DFT (r2SCAN) predicts that CoTeO3 (Pnma, #62) has a volume of 12.0 Å³ per atom.